3C-SiC in F-43m, Zr on C's site, charge +2, Zr relaxed off the site, like an interstitial beside a vacancy, no free-carrier scattering / r2SCAN + T-matrix and Boltzmann transport (remark: this method missed its lab check on dopants that give free carriers; the defect's scattering is probably a little low; may not be converged in the phonon mesh) / lattice thermal conductivity at 300 K (1e17 defects/cm³): 500 W/(m K) / lattice thermal conductivity at 300 K (1e18 defects/cm³): 466 W/(m K) / lattice thermal conductivity at 300 K (1e19 defects/cm³): 335 W/(m K) / lattice thermal conductivity at 300 K (1e20 defects/cm³): 158 W/(m K)
wurtzite AlN in P63mc, Ni on Al's site, neutral, 3 unpaired electrons, averaged over directions / PBEsol (partly with r2SCAN force constants) + T-matrix and Boltzmann transport (remark: the same calculation in r2SCAN missed its lab check; leaves out scattering by the defect's spin or reorientation) / lattice thermal conductivity at 300 K (1e17 defects/cm³): 312 W/(m K) / lattice thermal conductivity at 300 K (1e18 defects/cm³): 307 W/(m K) / lattice thermal conductivity at 300 K (1e19 defects/cm³): 271 W/(m K) / lattice thermal conductivity at 300 K (1e20 defects/cm³): 163 W/(m K) / lattice thermal conductivity at 300 K (1e21 defects/cm³): 64.2 W/(m K)
wurtzite GaN in P63mc, F on N's site, charge +2, no free-carrier scattering, 1e20 defects/cm³, averaged over directions / PBEsol (partly with r2SCAN force constants) + T-matrix and Boltzmann transport (remark: the same calculation in r2SCAN missed its lab check on dopants that give free carriers; the defect's scattering is probably a little low) / lattice thermal conductivity at 300 K (with only the defect's force-constant change): 115 W/(m K)
diamond-cubic Ge, H interstitial, +1 charge state, excluding phonon scattering by free carriers / HSE06 (partly with r2SCAN force constants) + T-matrix and Boltzmann transport (remark: the same calculation in r2SCAN missed its lab check on dopants that give free carriers; rough, as an atom is too loosely held to be harmonic) / lattice thermal conductivity at 300 K (1e17 defects/cm³): 66.5 W/(m K) / lattice thermal conductivity at 300 K (1e18 defects/cm³): 66.3 W/(m K) / lattice thermal conductivity at 300 K (1e19 defects/cm³): 64.8 W/(m K) / lattice thermal conductivity at 300 K (1e20 defects/cm³): 56.9 W/(m K) / lattice thermal conductivity at 300 K (1e21 defects/cm³): 38.3 W/(m K)
monoclinic Ga2O3, Ta-on-Ga substitution, octahedral Ga site, +2 charge state, free-carrier scattering neglected, directionally averaged / r2SCAN + T-matrix and Boltzmann transport (remark: this method missed its lab check on dopants that give free carriers; the defect's scattering is probably a little low) / lattice thermal conductivity at 300 K (1e17 defects/cm³): 18.7 W/(m K) / lattice thermal conductivity at 300 K (1e18 defects/cm³): 18.6 W/(m K) / lattice thermal conductivity at 300 K (1e19 defects/cm³): 17.8 W/(m K) / lattice thermal conductivity at 300 K (1e20 defects/cm³): 13.7 W/(m K) / lattice thermal conductivity at 300 K (1e21 defects/cm³): 7.13 W/(m K)
rutile SnO2 in P42/mnm, No. 136, Ge-on-Sn substitution, direction-averaged value for charge-neutral defects / HSE06 (partly with r2SCAN force constants) + T-matrix and Boltzmann transport (remark: the same calculation in r2SCAN missed its lab check) / lattice thermal conductivity at 300 K (1e17 defects/cm³): 47.7 W/(m K) / lattice thermal conductivity at 300 K (1e18 defects/cm³): 47.7 W/(m K) / lattice thermal conductivity at 300 K (1e19 defects/cm³): 47.2 W/(m K) / lattice thermal conductivity at 300 K (1e20 defects/cm³): 43.4 W/(m K) / lattice thermal conductivity at 300 K (1e21 defects/cm³): 28.7 W/(m K)
wurtzite ZnO in P63mc, C on Zn's site, charge +2, C relaxed off the site, no free-carrier scattering, 1e20 defects/cm³, averaged over directions / r2SCAN + T-matrix and Boltzmann transport (remark: this method missed its lab check on dopants that give free carriers; rough, as an atom is too loosely held to be harmonic) / lattice thermal conductivity at 300 K (with only the defect's mass change): 42.7 W/(m K)
monoclinic HfO2 in P21/c, No. 14, Y-on-Hf substitution, -1 charge state, 1 × 10²⁰ defects per cm³, excluding scattering by free carriers, isotropic average / HSE06 (partly with r2SCAN force constants) + T-matrix and Boltzmann transport (remark: the same calculation in r2SCAN missed its lab check on dopants that give free carriers; the defect's scattering is probably a little low; the host's anharmonic force constants fit less well than usual) / lattice thermal conductivity at 300 K (with only the defect's force-constant change): 12.5 W/(m K)
rhombohedral ZnInGaO4 in R3m, No. 160, Be-on-In substitution, ordered configuration, -1 charge state, Be displaced from the lattice site on relaxation, carrier scattering excluded, isotropic average / PBEsol (partly with r2SCAN force constants) + T-matrix and Boltzmann transport (remark: the same calculation in r2SCAN missed its lab check on dopants that give free carriers; the defect's scattering is probably a little low; the real, disordered material conducts heat much less well) / lattice thermal conductivity at 300 K (1e17 defects/cm³): 23.2 W/(m K) / lattice thermal conductivity at 300 K (1e18 defects/cm³): 23.2 W/(m K) / lattice thermal conductivity at 300 K (1e19 defects/cm³): 22.6 W/(m K) / lattice thermal conductivity at 300 K (1e20 defects/cm³): 19.0 W/(m K) / lattice thermal conductivity at 300 K (1e21 defects/cm³): 10.9 W/(m K)
zinc-blende BP in F-43m, No. 216, Al interstitial, +3 charge state, excluding phonon scattering by free carriers / HSE06 (partly with r2SCAN force constants) + T-matrix and Boltzmann transport (remark: the same calculation in r2SCAN missed its lab check on dopants that give free carriers; from a small supercell, whose images affect the defect strongly) / lattice thermal conductivity at 300 K (1e17 defects/cm³): 535 W/(m K) / lattice thermal conductivity at 300 K (1e18 defects/cm³): 525 W/(m K) / lattice thermal conductivity at 300 K (1e19 defects/cm³): 455 W/(m K) / lattice thermal conductivity at 300 K (1e20 defects/cm³): 260 W/(m K) / lattice thermal conductivity at 300 K (1e21 defects/cm³): 105 W/(m K)
beta-Si3N4, In-on-Si substitution, -1 charge state, 1 × 10²⁰ defects per cm³, excluding scattering by free carriers, isotropic average / HSE06 (partly with r2SCAN force constants) + T-matrix and Boltzmann transport (remark: the same calculation in r2SCAN missed its lab check on dopants that give free carriers; the defect's scattering is probably a little low; may not be converged in the phonon mesh; this method makes the pure crystal's conductivity far too high) / lattice thermal conductivity at 300 K (free paths limited by boundaries to 20 nm): 16.5 W/(m K) / lattice thermal conductivity at 300 K (free paths limited by boundaries to 100 nm): 28.2 W/(m K) / lattice thermal conductivity at 300 K (free paths limited by boundaries to 1000 nm): 41.0 W/(m K)
cubic GaAs, Gd-on-Ga substitution, charge state q = 0 / r2SCAN + T-matrix and Boltzmann transport (remark: this method missed its lab check) / lattice thermal conductivity at 300 K (1e17 defects/cm³): 42.3 W/(m K) / lattice thermal conductivity at 300 K (1e18 defects/cm³): 40.5 W/(m K) / lattice thermal conductivity at 300 K (1e19 defects/cm³): 33.4 W/(m K) / lattice thermal conductivity at 300 K (1e20 defects/cm³): 19.3 W/(m K) / lattice thermal conductivity at 300 K (1e21 defects/cm³): 7.64 W/(m K)
zinc-blende GaP, W-on-Ga substitution, charge state -1, free-carrier scattering neglected, defect concentration 1 × 10²⁰ cm⁻³ / PBEsol (partly with r2SCAN force constants) + T-matrix and Boltzmann transport (remark: the same calculation in r2SCAN missed its lab check on dopants that give free carriers; the defect's scattering is probably a little low; from a small supercell, whose images affect the defect strongly) / lattice thermal conductivity at 300 K (with only the defect's force-constant change): 65.4 W/(m K)
rock-salt MgO, Ag-on-Mg substitution, charge state -1, free-carrier scattering neglected, defect concentration 1 × 10²⁰ cm⁻³ / PBEsol (partly with r2SCAN force constants) + T-matrix and Boltzmann transport (remark: the same calculation in r2SCAN missed its lab check on dopants that give free carriers) / lattice thermal conductivity at 300 K (with only the defect's mass change): 44.2 W/(m K)
cubic BN in F-43m, No. 216, Cu interstitial, +1 charge state, excluding phonon scattering by free carriers / r2SCAN + T-matrix and Boltzmann transport (remark: this method missed its lab check on dopants that give free carriers; the defect's scattering is probably a little low; may not be converged in the phonon mesh) / lattice thermal conductivity at 300 K (1e17 defects/cm³): 809 W/(m K) / lattice thermal conductivity at 300 K (1e18 defects/cm³): 774 W/(m K) / lattice thermal conductivity at 300 K (1e19 defects/cm³): 603 W/(m K) / lattice thermal conductivity at 300 K (1e20 defects/cm³): 235 W/(m K)
bixbyite In2O3 in Ia-3, Cu on In's site, S6-symmetric In site, neutral, 2 unpaired electrons, 1e20 defects/cm³ / r2SCAN + T-matrix and Boltzmann transport (remark: this method missed its lab check; leaves out scattering by the defect's spin or reorientation) / lattice thermal conductivity at 300 K (free paths limited by boundaries to 20 nm): 3.65 W/(m K) / lattice thermal conductivity at 300 K (free paths limited by boundaries to 100 nm): 6.10 W/(m K) / lattice thermal conductivity at 300 K (free paths limited by boundaries to 1000 nm): 10.3 W/(m K)
alpha-Al2O3 in R-3c, No. 167, N-on-O substitution, -1 charge state, 1 × 10²⁰ defects per cm³, excluding scattering by free carriers, isotropic average / r2SCAN + T-matrix and Boltzmann transport (remark: this method missed its lab check on dopants that give free carriers; the defect's scattering is probably a little low) / lattice thermal conductivity at 300 K (with only the defect's force-constant change): 38.1 W/(m K)
wurtzite InN, Al-on-In substitution, direction-averaged, at a neutral defect density of 1e20 cm^-3 / HSE06 (partly with r2SCAN force constants) + T-matrix and Boltzmann transport (remark: the same calculation in r2SCAN missed its lab check) / lattice thermal conductivity at 300 K (with only the defect's mass change): 78.4 W/(m K) / lattice thermal conductivity at 300 K (with only the defect's force-constant change): 96.0 W/(m K)
diamond cubic Si, substitutional Zn dopant, charge state -2, free-carrier scattering neglected, defect concentration 1 × 10²⁰ cm⁻³ / PBEsol (partly with r2SCAN force constants) + T-matrix and Boltzmann transport (remark: the same calculation in r2SCAN missed its lab check on dopants that give free carriers) / lattice thermal conductivity at 300 K (with only the defect's mass change): 93.2 W/(m K) / lattice thermal conductivity at 300 K (with only the defect's force-constant change): 96.2 W/(m K)
C in Fd-3m, Au on C's site, charge -1, 2 unpaired electrons, no free-carrier scattering / r2SCAN + T-matrix and Boltzmann transport (remark: this method missed its lab check on dopants that give free carriers; leaves out scattering by the defect's spin or reorientation; rough, as its spin state depends on the k-points) / lattice thermal conductivity at 300 K (1e17 defects/cm³): 2200 W/(m K) / lattice thermal conductivity at 300 K (1e18 defects/cm³): 1920 W/(m K) / lattice thermal conductivity at 300 K (1e19 defects/cm³): 1120 W/(m K) / lattice thermal conductivity at 300 K (1e20 defects/cm³): 285 W/(m K) / lattice thermal conductivity at 300 K (1e21 defects/cm³): 48.3 W/(m K)
zinc-blende AlAs in F-43m, O on As's site, charge -1, O relaxed off the site, no free-carrier scattering, 1e20 defects/cm³ / HSE06 (partly with r2SCAN force constants) + T-matrix and Boltzmann transport (remark: the same calculation in r2SCAN missed its lab check on dopants that give free carriers; the defect's scattering is probably a little low) / lattice thermal conductivity at 300 K (with only the defect's force-constant change): 28.1 W/(m K)
zinc-blende GeSi in F-43m, interstitial B, ordered model, charge +1, no free-carrier scattering, 1e20 defects/cm³ / PBEsol (partly with r2SCAN force constants) + T-matrix and Boltzmann transport (remark: the same calculation in r2SCAN missed its lab check on dopants that give free carriers; from a small supercell, whose images affect the defect strongly; the real, disordered material conducts heat much less well) / lattice thermal conductivity at 300 K (free paths limited by boundaries to 20 nm): 7.19 W/(m K) / lattice thermal conductivity at 300 K (free paths limited by boundaries to 100 nm): 15.1 W/(m K) / lattice thermal conductivity at 300 K (free paths limited by boundaries to 1000 nm): 34.1 W/(m K)
zinc-blende InAs, Zr-on-In substitution, charge state +1, free-carrier scattering neglected, defect concentration 1 × 10²⁰ cm⁻³ / HSE06 (partly with r2SCAN force constants) + T-matrix and Boltzmann transport (remark: the same calculation in r2SCAN missed its lab check on dopants that give free carriers; the defect's scattering is probably a little low) / lattice thermal conductivity at 300 K (with only the defect's force-constant change): 17.1 W/(m K)
cubic GaSb, Si-on-Sb substitution, charge state -1, free-carrier scattering neglected, defect concentration 1 × 10²⁰ cm⁻³ / PBEsol (partly with r2SCAN force constants) + T-matrix and Boltzmann transport (remark: the same calculation in r2SCAN missed its lab check on dopants that give free carriers; the defect's scattering is probably a little low; the host's gap nearly or wholly closes in this functional) / lattice thermal conductivity at 300 K (with only the defect's force-constant change): 27.4 W/(m K)